{"formula": "NiIrCu2", "sg": "P4mm", "xc": "DFT (r2SCAN)", "interband part of Im ε(ω) at a photon energy of 3 eV": 12, "interband part of Im ε(ω) at a photon energy of 5 eV": 5.6}
{"formula": "Sc3RhPtGa3Ge", "sg": "P-6", "xc": "DFT (r2SCAN)", "interband part of Im ε(ω) at a photon energy of 3 eV": 15, "interband part of Im ε(ω) at a photon energy of 5 eV": 7.9}
{"formula": "La4RhAg3", "sg": "P4/mmm", "xc": "DFT (r2SCAN)", "interband part of Im ε(ω) at a photon energy of 3 eV": 10, "interband part of Im ε(ω) at a photon energy of 5 eV": 6.1}
{"formula": "Sr2MgRh4Sn3", "sg": "P-4m2", "xc": "DFT (r2SCAN)", "interband part of Im ε(ω) at a photon energy of 0.5 eV": 65, "interband part of Im ε(ω) at a photon energy of 0.75 eV": 46, "interband part of Im ε(ω) at a photon energy of 1 eV": 35, "interband part of Im ε(ω) at a photon energy of 1.25 eV": 27, "interband part of Im ε(ω) at a photon energy of 1.5 eV": 19, "interband part of Im ε(ω) at a photon energy of 2 eV": 15}
{"formula": "Ti4SnSbN2", "sg": "P-6m2", "xc": "DFT (r2SCAN)", "interband part of Im ε(ω) at a photon energy of 3 eV": 12, "interband part of Im ε(ω) at a photon energy of 5 eV": 8.9}
{"formula": "Ti5MoIr4", "sg": "P4/mmm", "xc": "DFT (r2SCAN)", "interband part of Im ε(ω) at a photon energy of 0.5 eV": 68, "interband part of Im ε(ω) at a photon energy of 0.75 eV": 43, "interband part of Im ε(ω) at a photon energy of 1 eV": 37, "interband part of Im ε(ω) at a photon energy of 1.25 eV": 34, "interband part of Im ε(ω) at a photon energy of 1.5 eV": 28, "interband part of Im ε(ω) at a photon energy of 2 eV": 24}
{"formula": "Pt7GaGe2", "sg": "I4/mmm", "xc": "DFT (r2SCAN)", "interband part of Im ε(ω) at a photon energy of 3 eV": 14, "interband part of Im ε(ω) at a photon energy of 5 eV": 7.4}
{"formula": "La3Bi7", "sg": "Cmmm", "xc": "r2SCAN+rVV10", "interband part of Im ε(ω) at a photon energy of 3 eV": 15, "interband part of Im ε(ω) at a photon energy of 5 eV": 6.6}
{"formula": "Sc4Pd2Cu3", "sg": "C2/m", "xc": "DFT (r2SCAN)", "interband part of Im ε(ω) at a photon energy of 0.5 eV": 84, "interband part of Im ε(ω) at a photon energy of 0.75 eV": 45, "interband part of Im ε(ω) at a photon energy of 1 eV": 23, "interband part of Im ε(ω) at a photon energy of 1.25 eV": 18, "interband part of Im ε(ω) at a photon energy of 1.5 eV": 16, "interband part of Im ε(ω) at a photon energy of 2 eV": 10}
{"formula": "Ti3Al5", "sg": "I4/mmm", "xc": "DFT (r2SCAN)", "interband part of Im ε(ω) at a photon energy of 3 eV": 14, "interband part of Im ε(ω) at a photon energy of 5 eV": 15}
{"formula": "Ba3La3MgTe8", "sg": "R-3m", "xc": "r2SCAN+rVV10", "interband part of Im ε(ω) at a photon energy of 0.5 eV": 0.24, "interband part of Im ε(ω) at a photon energy of 0.75 eV": 0.08, "interband part of Im ε(ω) at a photon energy of 1 eV": 0.53, "interband part of Im ε(ω) at a photon energy of 1.25 eV": 0.55, "interband part of Im ε(ω) at a photon energy of 1.5 eV": 0.69, "interband part of Im ε(ω) at a photon energy of 2 eV": 0.29}
{"formula": "ZnAlSn", "sg": "P4/nmm", "xc": "DFT (r2SCAN)", "interband part of Im ε(ω) at a photon energy of 0.5 eV": 89, "interband part of Im ε(ω) at a photon energy of 0.75 eV": 58, "interband part of Im ε(ω) at a photon energy of 1 eV": 73, "interband part of Im ε(ω) at a photon energy of 1.25 eV": 80, "interband part of Im ε(ω) at a photon energy of 1.5 eV": 54, "interband part of Im ε(ω) at a photon energy of 2 eV": 29}